First-principles data

Q: What does LDA+SOC give for BaSrCu2Ga2 (P-3m1) (on the lattice of BaSrPd2Ga2)?
A: The DOS near EF (about ±0.2 eV) is 0.949 states/eV per atom.

Task: estimate the PET-OMat-S (machine-learned potential) result for ScTiNi2 (P4/mmm).
Answer: E_form -0.44 eV atom⁻¹

Q: What does PBEsol give for Fr2SbIBr4 (I4mm)?
A: The E_form is -1.30 eV atom⁻¹.

Q: What does PBEsol give for LaNbAl4 (F-43m)?
A: The speed of sound (longitudinal, polycrystalline) is 5.519 km/s, the transverse elastic wave velocity in the polycrystal is 2.834 km/s and the elastic-constant Debye temperature TD is 355.6 K.

Task: estimate the PBEsol result for HfZn3 (Pm-3m).
Answer: DOS near EF (about ±0.2 eV) 0.607 states/eV per atom, average vF 4.764 10⁵ m/s, shear modulus (VRH average) 48.78 GPa, E_VRH 128.1 GPa, c11 144.1 GPa and c12 99.03 GPa

Q: What does HSE06 give for GaNbO4 (F-43m) (uniaxial [110] strain of +0.75%)?
A: The computed band gap is 6.56 eV.

Q: What does SOGGA give for MoTi3C2Si2 (Pmm2)?
A: The DOS near EF (about ±0.2 eV) is 0.518 states/eV per atom.

Q: What does MS-PBEl give for Zr4GaC2P (P-6m2)?
A: The DOS near EF (about ±0.2 eV) is 0.388 states/eV per atom.

Q: What does GFN1-xTB (tight binding) give for In3Al2P5 (I-4m2) ((001) biaxial strain, ε = -2%)?
A: The strain energy is 5.003 meV atom⁻¹ and the ⟨σ∥⟩ (tension positive) is -1.672 GPa.

Q: What does r2SCAN give for InGaAl2P4 (Amm2) (+1% biaxial strain in the (001) plane)?
A: The strain energy is 1.675 meV atom⁻¹ and the ⟨σ∥⟩ (tension positive) is 1.251 GPa.

Task: estimate the MACE-MPA-0 (machine-learned potential) result for Cs2Ag2TiTe4 (C222).
Answer: bulk modulus K 14 GPa

Task: estimate the vdW-DF result for Fe2PtPd (P4/mmm) ((001) biaxial strain, ε = +2.4%).
Answer: DOS near EF (about ±0.2 eV) 0.791 states/eV per atom, average vF 3.762 10⁵ m/s, near-EF spin polarization -65.79 % and largest single-site spin moment (m_max) 2.988 μB

Task: estimate the r2SCAN result for WCoAl5 (P4/mmm).
Answer: DOS near EF (about ±0.2 eV) 0.606 states/eV per atom

Q: What does CHGNet 0.3.0 (machine-learned potential) give for Fe7Al2 (P-3m1) (external pressure of 3 GPa) (remark: without LO-TO splitting)?
A: The highest phonon wavenumber at q = 0 (without LO–TO splitting) is 301 1/cm.

Q: What does SevenNet-0 (machine-learned potential) give for Sc6Zn2CO (Fm-3m)?
A: The elastic-constant Debye temperature TD is 366.5 K.

Q: What does r2SCAN give for SnGe4Si (P3m1)?
A: The lattice parameter a is 4.087 angstrom, the cell parameter along the c axis is 10.05 angstrom, the density is 4.993 g/cm^3 and the nearest-neighbor distance averaged over all atoms is 2.462 angstrom.

Task: estimate the HSE06 result for Ba2AuSi (R3m).
Answer: computed band gap 0.00 eV

Task: estimate the r2SCAN+D3(BJ)-ATM result for AuAsO4 (C2/c).
Answer: low-frequency dielectric constant 6.1

Task: estimate the RPA@r2SCAN result for V2Se (P4/nmm).
Answer: E_form -0.51 eV atom⁻¹

Task: estimate the r2SCAN+D3(BJ)-ATM result for Mg2SO (Cmmm) ([010], [100] shear strain component = +3.6%).
Answer: low-frequency dielectric constant 6.4

Task: estimate the r2SCAN+rVV10 result for Pb2HgO2I2 (C2/m).
Answer: frequency of the lowest Γ-point optical mode (negative values denote imaginary frequencies) 45.49 1/cm

Q: What does r2SCAN give for AuAgZn2 (Fm-3m)?
A: The λep is 0.455 and the mean free path of electrons at 300 K is 13.62 nm.

Q: What does PET-OMat-S+D3(BJ) (machine-learned potential) give for BeZn3S4 (P-43m)?
A: The transverse elastic wave velocity in the polycrystal is 3.197 km/s and the elastic-constant Debye temperature TD is 405.6 K.

Task: estimate the optB88-vdW result for Al8NP7 (P-4m2).
Answer: me* 0.29 m₀